First-principles data

Q: What does DFT (PBE) give for the (010) face of ordered Ta0.5Nb0.5P (Imm2, #44) (5.0 Å thick)?
A: The surface energy σ is 2.71 J m⁻².

Q: What does DFT (PBE) give for the (11-20) face of In2CS (R3m, #160) (3.8 Å thick)?
A: The surface energy σ is 0.61 J m⁻².

Task: estimate the PET-MAD-S 1.6 (machine-learned potential) result for the (001) surface of pyrite-type SiP2 (Pa-3) (8.5 Å film).
Answer: surface energy σ 0.59 J m⁻²

Task: estimate the DFT (PBEsol) result for the (100) face of ordered Ga0.8Al0.2As (I-4, #82) (13.5 Å thick).
Answer: surface energy σ 0.99 J m⁻²

Task: estimate the RPBE result for the (001) face of MnP-type palladium monosilicide (Pnma, #62) (12.1 Å thick) (remark: doubtful: it includes the strain energy of another functional's geometry).
Answer: surface energy σ 1.37 J m⁻²

Q: What does DFT (LDA) give for the (10-10) face of CrTi2N3 (P-3m1, #164) (5.1 Å thick) (remark: doubtful: it includes the strain energy of another functional's geometry)?
A: The surface energy σ is 3.05 J m⁻².

Task: estimate the PET-OMat-S (machine-learned potential) result for the (001) face of Cu2Co (I4/mmm, #139) (11.0 Å thick).
Answer: surface energy σ 1.59 J m⁻²

Task: estimate the DFT (PBEsol) result for the (100) surface of CuCrF4 (Cmmm) (6.8 Å film) (remark: doubtful).
Answer: surface energy σ 0.99 J m⁻²

Q: What does revPBE give for the (010) face of caesium lead bromide (Pnma, #62) (9.0 Å thick) (remark: doubtful: it includes the strain energy of another functional's geometry)?
A: The surface energy σ is 0.07 J m⁻².

Task: estimate the EAM (force field) result for the (10-11) face of Ni2Pt (P-3m1, #164) (4.3 Å thick).
Answer: surface energy σ 2.41 J m⁻²

Q: What does DFT (LDA) give for the (11-20) face of ordered Sc0.5Ga0.5N (P3m1, #156) (10.1 Å thick) (remark: doubtful: it includes the strain energy of another functional's geometry)?
A: The surface energy σ is 1.57 J m⁻².

Q: What does DFT (PBE) give for the (110) face of antifluorite sodium monosulfide (7.0 Å thick)?
A: The surface energy σ is 0.40 J m⁻².

Q: What does DFT (PBEsol) give for the (010) face of ZnPtCa2 (Amm2, #38) (8.4 Å thick) (remark: doubtful: it includes the strain energy of another functional's geometry)?
A: The surface energy σ is 0.80 J m⁻².

Q: What does DFT (LDA) give for the (11-20) surface of Cu2InGaO4 (P-3m1) (6.3 Å film) (remark: doubtful: it includes the strain energy of another functional's geometry)?
A: The surface energy σ is 0.98 J m⁻².

Q: What does PET-OMAD-S (machine-learned potential) give for the (100) surface of SiO2 (P21) (13.0 Å film)?
A: The surface energy σ is 1.67 J m⁻².
In experiments on SiO2 (amorphous), the mean surface energy is 0.26 J/m² (296 K, total surface energy, anhydrous, heat of solution).

Task: estimate the EAM (force field) result for the (110) face of AuCoFe2 (Pmmm, #47) (8.7 Å thick).
Answer: surface energy σ 1.43 J m⁻²

Q: What does LDA+U give for the (100) face of ordered Zr0.5Ti0.5O2 (I-4m2, #119) (5.8 Å thick) (remark: doubtful: it includes the strain energy of another functional's geometry)?
A: The surface energy σ is 1.12 J m⁻².

Q: What does DFT (LDA) give for the (110) face of rutile titanium(IV) oxide (P42/mnm, #136) (13.0 Å thick) (remark: doubtful: it includes the strain energy of another functional's geometry)?
A: The surface energy σ is 0.78 J m⁻².
Experiment gives TiO2 (rutile, P42/mnm) a mean surface energy of 2.2 J/m² (calorimetry).

Q: What does MACE-MPA-0 (machine-learned potential) give for the (110) face of B2 RuAl (8.5 Å thick)?
A: The surface energy σ is 2.28 J m⁻².

Task: estimate the SevenNet-l3i5+D3(BJ) (machine-learned potential) result for the (110) surface of rutile GeO2 (P42/mnm) (9.5 Å film).
Answer: surface energy σ 1.30 J m⁻²

Task: estimate the DFT (r2SCAN) result for the (001) surface of orthorhombic BaBr2 (Pnma) (4.9 Å film).
Answer: surface energy σ 0.15 J m⁻²

Task: estimate the DFT (PBE) result for the (0001) surface of hcp Ru (P63/mmc) (17.2 Å film).
Answer: surface energy σ 2.67 J m⁻²

Task: estimate the DFT (PBE) result for the (001) face of B20 nickel monosilicide (P213, #198) (9.0 Å thick).
Answer: surface energy σ 0.83 J m⁻²

Q: What does PBE+D3(BJ) give for the (11-20) face of indium gallium zinc oxide (R3m, #160) (8.3 Å thick) (remark: doubtful: it includes the strain energy of another functional's geometry)?
A: The surface energy σ is 1.26 J m⁻².